Calculated properties

HSE06 predicts that extra O atom at an interstitial site near the amorphous La2O3/amorphous SiO2 interface (4.4 Å into the amorphous La2O3 from interface 1, bonded to 2 La + 1 Si at charge +2, bonded to 2 La + 1 Si at charge -2) (remark: one site in one model; shallow levels aren't counted; includes a wider rearrangement of the stack; the defect moves or rebonds away from this site; its depth differs with its charge) has a stable charge with the Fermi level at the VBM of amorphous La2O3 of 2 e and a stable charge with the Fermi level at the CBM of amorphous La2O3 of -2 e.
TASK gives extra H atom at an interstitial site near the amorphous La2O3/amorphous HfO2 interface (0.1 Å into the amorphous La2O3 from interface 1, bonded to 1 O at charge +1, bonded to 1 Hf + 2 La at charge -1) (remark: one site in one model; shallow levels aren't counted) a stable charge with the Fermi level at the VBM of amorphous La2O3 of 1 e and a stable charge with the Fermi level at the CBM of amorphous La2O3 of -1 e.